Simulation summary

[DFT (LDA)] layered perovskite Sr5Ti4O13 (Ruddlesden-Popper) with 1 La in place of Sr and 1 Sc in place of Ti for every 2 formula units, most stable configuration found, fully relaxed (zero stress), space group P1, RP cell axes ordered a ≤ b, single domain, clamped, 0 K (remark: the same calculation in r2SCAN+rVV10 missed its lab check; functionals disagree over twofold along one direction; the cell is polar, so this may be a frozen ferroelectric's response): average static dielectric constant = 112, static dielectric tensor component εaa = 188, static dielectric constant along b = 112, static dielectric constant along c = 35.0
[PBEsol on HSE06 geometries] alpha-Al2O3 (R-3c), C on Al's site next to Si on Al's site, charge +1, spin 1/2, about C3 symmetry, nucleus: Al with 6 O at 1.84 to 1.97 Å, 2.84 Å from the atom with the most spin, mean of 3 alike: ²⁷Al quadrupolar coupling constant = 5.67 MHz, Voronoi atomic spin population ρ = 0.002 electrons
[HSE06 on r²SCAN geometries] amorphous ternary oxide containing gallium and zinc in a mole ratio of 5 to 1, O atom (bonded to 2 Ga and 1 Zn; 2.20 Å from the defect) at an O vacancy (charge 0; the missing O was bonded to 3 Ga; nearest metals Ga at 1.6 Å, Ga at 1.7 Å, Ga at 2.1 Å, Zn at 2.8 Å and Ga at 3.0 Å) (remark: such values missed their lab check; a learned potential made the glass): electric quadrupole coupling constant C_Q of the O-17 nucleus = 4.84 MHz
[DD-PBE0 on HSE06 geometries] monoclinic ZrO2 (P21/c), Cl on O's site next to N on O's site, charge -1, spin 1/2, on the O site with 4 Zr at a mean 2.21 Å and the O site with 3 Zr at a mean 2.09 Å, about C1 symmetry: spin population summed over all Cl atoms = 0.01 electrons, spin population summed over all N atoms = 0.00 electrons, spin population summed over all O atoms = 0.28 electrons, spin population summed over all Zr atoms = 0.70 electrons
[HSE06 on r²SCAN geometries] amorphous ternary oxide containing gallium and zinc in a mole ratio of 1 to 1, O atom (bonded to 1 Ga and 3 Zn; 3.41 Å from the defect) at interstitial H (charge -1; as H on metal; nearest metals Zn at 1.7 Å, Zn at 1.7 Å, Zn at 3.2 Å, Ga at 3.3 Å and Ga at 3.3 Å) (remark: such values missed their lab check; a learned potential made the glass; usually not the lowest form at this charge): electric quadrupole coupling constant C_Q of the O-17 nucleus = -2.87 MHz
[DD-r²SCAN] sinoite (disilicon dinitride oxide), C–vacancy complex (C_N–Va_N), most stable configuration of each charge state (remark: the supercell may bias an open shell's anisotropy; not checked against measurements): biaxial strain coefficient of the formation energy ((001) plane, tensile strain positive) in charge state -1, Fermi energy at the valence-band maximum = 108 meV/%, strain derivative of the defect formation energy under uniaxial tension along [100], charge state -1, Fermi level at the VBM = -3 meV/%
[TASK on r²SCAN geometries] Si3Ge (P-4m2) with B on 1.04% of the Si sites (3.8×10²⁰ cm⁻³), ordered alloy, periodic array of neutral dopants, site beside 4 Si, at the undoped r2SCAN lattice, site symmetry -42m, no spin-orbit coupling (remark: the same calculation in HSE06 missed its lab check; another form is close in energy, and other methods may prefer it): rigid-band m*_opt of the dopant-free host at matched hole concentration = 0.295 mₑ, unscreened Drude plasma frequency of the pure host with equivalent rigid-band hole doping = 1.33 eV
[r²SCAN ΔSCF on r²SCAN+rVV10 geometries] bare (111)-oriented palladium surface, Cl atom (in Cl2Si; bonded to Si; one of 2 alike) of reacted SiH2Cl2 (split into Cl2Si (on Pd) and 2 × H (on Pd)), coverage = 0.95/nm2 (remark: not checked against measurements; other products may be lower): ΔBE(Cl 2p3/2) vs. Cl bonded to Si in SiH2Cl2(g) (adsorbate-free surface work function Φ added) = -2.53 eV, Cl 2p3/2 BE shift, initial-state part (adsorbate-free surface WF added, reference: Cl bonded to Si in gas-phase SiH2Cl2) = 0.13 eV, Cl 2p3/2 BE shift due to final-state effects, referenced to Cl bound to Si in SiH2Cl2 vapor (WF of the adsorbate-free surface added to the BE) = -2.66 eV
[ωB97M-V//r²SCAN+rVV10] SiHMe3 adsorbed on bare bixbyite Y2O3(111), coverage 0.52 per nm², reacted: split into SiC3H9 (on O) and H (on Y), 1 Si-H bond opened (remark: not checked against measurements; other products may be lower): reaction energy for chemisorption from the gas, with reaction at the surface (negative = exothermic) = -2.32 eV
[ωB97M-V//ωB97X-D3(BJ)] gas-phase conversion of MoCl4 to Mo(CH3CH2O)Cl3 via protonolysis by CH3CH2OH with release of HCl: Eckart tunneling correction factor for the highest transition state at 100 °C = 1, Eckart tunneling correction factor for the highest transition state at 200 °C = 1, Eckart tunneling correction factor for the highest transition state at 300 °C = 1, Eckart tunneling correction factor for the highest transition state at 400 °C = 1
[RPBE//rev-vdW-DF2] dissociation of adsorbed SiClCH3 into adsorbed SiCH3 and Cl on the Si/Ti-terminated Ti5Si3(0001) surface (remark: the program warned about an electronic state; the barrier may be too low, as DFT didn't follow the whole path; the saddle is mainly another motion than the bond's breaking): forward activation barrier from the adsorbed reactant = 0.08 eV
[PBEsol ΔSCF on r²SCAN+rVV10 geometries] bare (111)-oriented aluminum surface, O atom (in CO; bonded to C) of the adsorbed product of the step CoCp(CO)2 → Co(C5H5)(CO)* + CO*, coverage = 0.91/nm2 (remark: not checked against measurements; the product may have lower forms): ΔEB(O 1s) + Φ(adsorbate-free surface), relative to gaseous (C5H5)Co(CO)2, O bonded to C = -2.37 eV
[binary-encounter-Bethe (BEB) theory on G0W0 levels//ωB97X-D3(BJ)] gaseous Zn(Me-amd)2, name: bis(N,N'-dimethylacetamidinato)zinc (remark: not checked against measurements): peak position of the electron-impact ionization cross section = 79 eV
[PW6B95-D3(BJ)//ωB97X-D3(BJ)] product complex of the gas-phase silylation Cu(hfac)(cod) + SiH4 → Cu(SiH3)(cod) + Hhfac, singlet; Hhfac: hexafluoroacetylacetone (enol), cod: 1,5-cyclooctadiene, hfac: hexafluoroacetylacetonate (remark: not checked against measurements): H − H(separated reactants) at 298 K = 94.2 kJ mol⁻¹
[DFT-r2SCAN] amorphous ternary oxide containing indium and zinc in a mole ratio of 2 to 1, O atom (bonded to 2 In and 1 Zn at 2.03 to 2.13 Å), defect-free quenched configuration #8 (remark: such values missed their lab check; a learned potential made the glass): electric quadrupole coupling constant C_Q of the O-17 nucleus = -4.47 MHz, electric field gradient asymmetry parameter = 0.78
[r²SCAN+rVV10] (Y + W)-doped rutile TiO2 (16-f.u. cell, Ti sites substituted with 2 Y and 1 W), lowest in energy of the arrangements tried, cell shape and volume relaxed, space group P1 (remark: not checked against measurements; the rutile cell can't hold a distortion that may lower it): relative contribution of O orbitals to the VB edge = 0.98, proportion of the conduction band edge derived from titanium states = 0.78, proportion of the conduction band edge derived from tungsten states = 0.13, proportion of the conduction band edge derived from oxygen states = 0.08